Computed values

crystal, case, functional, remark, result
Ta single atom + 21.8° 5/7 tilt GB (N-N bonds) in free-standing h-BN monolayer, TS for passing through the sheet, r²SCAN+rVV10, -, "z − z_mid, with z_mid the mid-plane of the sheet 1.71 Å; Bader charge of Ta 0.68 e; Hirshfeld magnetic moment of Ta 2.37 Bohr magnetons; total magnetization 3 Bohr magnetons; shortest Ta-N distance 2.17 Å; shortest Ta-B distance 2.26 Å"
one Pd atom on free-standing monolayer 1H-WSe2 with one W vacancy, where it lands from below, r²SCAN+rVV10, this method missed its lab check, "z − z_mid, with z_mid the mid-plane of the sheet -0.18 Å"